Computed values

We ran MACE-MPA-0 (machine-learned potential) on yttrium dialuminide (YAl₂) (P6/mmm) ((0001) in-plane biaxial strain of +1%) and found that its volume is 21.1 Å³ per atom.

We ran PBEsol+D4 on AlInGaBAs₄ (Pm) and found that its Voigt–Reuss–Hill shear modulus is 43.48 GPa, its E_Hill is 109.9 GPa, its highest zone-center phonon frequency of the computed cell is 574.5 cm⁻¹, its ΔH_mix relative to In₂GaBAs₄ (Pmm2) and Al₂GaBAs₄ (Pmm2) is 2.727 meV per atom, its isotropic Poisson ratio (VRH) is 0.264 and its Vickers hardness HV from an empirical formula is 6.565 GPa.

We ran HISS on LuScTe₂BrCl (Pmm2) and found that its computed direct band gap is 2.020 eV.

When InGeTe₂ (R-3m) (+3% biaxial (0001) strain at constant perpendicular cell length) is calculated with rev-vdW-DF2, the DOS within ~0.2 eV of EF is 0.511 states/eV per atom, the average vF is 6.473 10⁵ m/s, the total energy per atom referenced to zero strain is 14.93 meV per atom and the direction-averaged in-plane stress σip (positive for tension) is 2.474 GPa.

When LaAu₄Sn (P6/mmm) is calculated with PET-OMat-S (machine-learned potential), the compression modulus is 83 GPa.

We ran HSE06 hybrid DFT on Mo₂AlRh (I4/mmm) and found that its DOS within ~0.2 eV of EF is 0.474 states/eV per atom and its average vF is 7.712 10⁵ m/s.

We ran r2SCAN meta-GGA on BaCa₂Si₆ (R-3) and found that its enthalpy of formation is -0.39 eV atom⁻¹.

We ran DFT-LDA on ZrTiCo₂Cu₂In₂ (P-4m2) and found that its DOS within ~0.2 eV of EF is 0.934 states/eV per atom.